First-principles data

When (001)-oriented polar orthorhombic Hf0.5Zr0.5O2 (space group Pca2_1) between short-circuited oxygen-terminated RuO2(100) electrodes (8 cation planes thick, ordered alloy, rutile RuO2 strained to fit the film, abrupt single-domain model, polarization counted from cubic fluorite, with 1/2 O removed and 1/2 F added for each outermost cation at its top interface, polarized away from the top interface, at the interface that the polarization points toward) is calculated with r²SCAN+rVV10 (remark: not checked against measurements; the film reconstructed here), the number of contacts per unit area between film Hf and electrode O atoms is 5.0 per nm², the minimum distance between Hf in the film and O in the electrode is 2.03 Å, the avg. contact length, film Hf to electrode O is 2.10 Å, the number of contacts per unit area between film Hf and electrode Ru atoms is 7.6 per nm², the minimum distance between Hf in the film and Ru in the electrode is 2.67 Å and the avg. contact length, film Hf to electrode Ru is 3.32 Å.